Bi₂WO₆ in C2/m, monoclinic by GW (G0W0 from r²SCAN) -> computed direct band gap 3.61 eV, Z factor at the valence band edge 0.76, Z factor at the conduction band edge 0.78, computed band gap with SOC 3.24 eV, computed lowest direct bandgap including spin-orbit interaction 3.53 eV
Lu₂Nb₂O₇ in Fd-3m, cubic by HSE06 -> computed direct band gap 1.45 eV
CaCo2O4 in I41/a by HSE06 -> computed direct band gap 3.06 eV
C₁₅H₆CuN₇S in Pmn2₁, orthorhombic by HSE06 -> computed direct band gap 1.84 eV, computed band gap with SOC 1.79 eV
Mn₃PtO₈ in R-3m, rhombohedral by HSE06 -> computed direct band gap 2.61 eV, computed band gap with SOC 2.50 eV
RbPHSe₃ in C2/m, monoclinic by HSE06 -> computed direct band gap 2.00 eV, computed band gap with SOC 1.98 eV
K2BiInS4 in P2/m by r²SCAN+rVV10 -> computed direct band gap 2.40 eV, computed band gap with SOC 1.68 eV
Ag₂PdGaF₆ in P-1, triclinic by HSE06 -> computed direct band gap 2.38 eV
Ag₁₄Sn₂Te₉ in P-1, triclinic by HSE06 -> computed direct band gap 0.96 eV, computed band gap with SOC 0.78 eV, computed lowest direct bandgap including spin-orbit interaction 0.78 eV
K3CeNb2O8 in P-3m1 by HSE06 -> computed direct band gap 3.32 eV
KLiSnCl₆ in P-31c, trigonal by HSE06 -> computed direct band gap 4.54 eV, computed band gap with SOC 4.50 eV, computed lowest direct bandgap including spin-orbit interaction 4.50 eV
α-NaFeO2-type KErSe₂ by HSE06 (remark: 4f levels left out) -> computed direct band gap 3.70 eV
TiCl2F in Immm by HSE06 -> computed direct band gap 2.90 eV
BaLaGaS₄ in P2₁/m, monoclinic by r²SCAN+rVV10 -> computed direct band gap 2.23 eV
Ba2YV3O8 in Pmmm by HSE06 -> computed direct band gap 1.00 eV
Na2MnTe2 in Ibam by HSE06 -> computed direct band gap 3.02 eV, computed band gap with SOC 2.77 eV